Task: estimate the r2SCAN+rVV10 result for a surface Ga atom (bonded to 3 O, and to N of the adsorbate; 0.2 Å below the adsorbate-free surface's top heavy atom) beside reacted trisilylamine (split into H8NSi3 (on Ga and O) and H (on Ga)) on bare β-Ga2O3(010) (coverage 0.73 per nm²) (remark: the surface is metastable, as it has a lower form; other products may be lower).
Answer: length of the shortest gallium–oxygen bond 1.76 Å, max. Ga-O bond distance 1.84 Å and Ga(surface)-N(adsorbate) bond distance 2.10 Å